## Pd₂AgBi (Fm3̄m)
DFT (r2SCAN) results
elastic constant (C11): 132 GPa
elastic constant (C12): 114 GPa
elastic constant (C44): 46.4 GPa

## DyAl (Pbcm)
DFT (r2SCAN) results
elastic constant (C44): 46.5 GPa
elastic constant (C55): 36.2 GPa
elastic constant (C66): 56.4 GPa

## C₁₀H₁₆CoO₁₀ (P1̄)
r2SCAN+U+rVV10 results
elastic constant (C11): 60.3 GPa
elastic constant (C12): 15.4 GPa
elastic constant (C13): 37.0 GPa
elastic constant (C22): 31.3 GPa
elastic constant (C23): 14.5 GPa
elastic constant (C33): 52.2 GPa

## Ba₂MgIr₄Ge₄ (Cmcm)
DFT (r2SCAN) results
elastic constant (C44): 35.7 GPa
elastic constant (C55): 43.2 GPa
elastic constant (C66): 49.0 GPa

## Cs₂HfMo₃O₁₂ (C2/c)
DFT (r2SCAN) results
elastic constant (C11): 36.6 GPa
elastic constant (C12): 8.7 GPa
elastic constant (C13): 24.3 GPa
elastic constant (C22): 31.6 GPa
elastic constant (C23): 22.1 GPa
elastic constant (C33): 76.6 GPa

## Y4Ni2In5 (P2/m)
DFT (r2SCAN) results
elastic constant (C11): 117 GPa
elastic constant (C12): 45.2 GPa
elastic constant (C13): 52.8 GPa
elastic constant (C22): 89.3 GPa
elastic constant (C23): 52.8 GPa
elastic constant (C33): 118 GPa

## C₁₀H₈CoN₂O₆V₂ (P1̄)
r2SCAN+rVV10 results
elastic constant (C44): 9.8 GPa
elastic constant (C55): 31.4 GPa
elastic constant (C66): 6.7 GPa
elastic constant (C14): 0.7 GPa
elastic constant (C15): -16.1 GPa
elastic constant (C16): -6.2 GPa

## BaSrAuGe₂Si (Fmmm)
DFT (r2SCAN) results
elastic constant (C11): 140 GPa
elastic constant (C12): 23.6 GPa
elastic constant (C13): 38.3 GPa
elastic constant (C22): 90.1 GPa
elastic constant (C23): 23.0 GPa
elastic constant (C33): 145 GPa

## CaCu₂In₅ (Immm)
DFT (r2SCAN) results
elastic constant (C11): 99.5 GPa
elastic constant (C12): 39.0 GPa
elastic constant (C13): 30.0 GPa
elastic constant (C22): 119 GPa
elastic constant (C23): 53.5 GPa
elastic constant (C33): 91.9 GPa

## ZnGa₃ (Cmmm)
DFT (r2SCAN) results
elastic constant (C44): 6.8 GPa
elastic constant (C55): 10.3 GPa
elastic constant (C66): 5.3 GPa

## Zn₂GaSbO₆ (R3)
DFT (r2SCAN) results
elastic constant (C11): 358 GPa
elastic constant (C12): 168 GPa
elastic constant (C13): 127 GPa
elastic constant (C33): 297 GPa
elastic constant (C44): 76.5 GPa
elastic constant (C14): 8.7 GPa

## LaFeGeSi (P2₁/m)
DFT (r2SCAN) results
elastic constant (C11): 188 GPa
elastic constant (C12): 61.1 GPa
elastic constant (C13): 39.3 GPa
elastic constant (C22): 158 GPa
elastic constant (C23): 52.0 GPa
elastic constant (C33): 150 GPa

## K₃Au₃Bi₂ (R3̄m)
r2SCAN+rVV10 results
elastic constant (C11): 39.6 GPa
elastic constant (C12): 15.6 GPa
elastic constant (C13): 15.8 GPa
elastic constant (C33): 46.8 GPa
elastic constant (C44): 13.0 GPa
elastic constant (C14): -5.3 GPa

## FeRuP₂ (Pmc2₁)
DFT (r2SCAN) results
elastic constant (C11): 257 GPa
elastic constant (C12): 154 GPa
elastic constant (C13): 88.7 GPa
elastic constant (C22): 387 GPa
elastic constant (C23): 121 GPa
elastic constant (C33): 408 GPa

## WNi₄Ru (Cmmm)
DFT (r2SCAN) results
elastic constant (C44): 170 GPa
elastic constant (C55): 130 GPa
elastic constant (C66): 168 GPa

## Nd(HF)(BF₄)₂F (P2₁/m)
DFT (r2SCAN) results
elastic constant (C46): 10.1 GPa